| crystal | case | method | remark | A<sub>iso</sub>(²⁹Si) [MHz] | axial component b of the ²⁹Si hyperfine tensor (A∥ = a + 2b) [MHz] |
|---|---|---|---|---|---|
| 4H-silicon carbide | pair made of phosphorus replacing silicon and vanadium replacing silicon, 4H polytype, charge +1, spin 1/2, on the quasi-cubic site of Si and the quasi-cubic site of Si, about C1 symmetry, nucleus: Si with 4 C at 1.87 to 1.89 Å, 3.15 Å from the atom with the most spin | r2SCAN on HSE06 geometries | the isotropic part lacks core polarization | -33.2 | -1.94 |
| diamond cubic silicon | bismuth–vacancy defect pair (Bi<sub>Si</sub>–Va<sub>Si</sub>), charge +1, spin 1, about Cs symmetry, nucleus: Si with 4 Si at 2.35 to 2.36 Å, 3.82 Å from the atom with the most spin, mean of 4 alike | DD-PBE0 on HSE06 geometries | the ground state is unsure; the isotropic part lacks core polarization | -9.35 | -1.93 |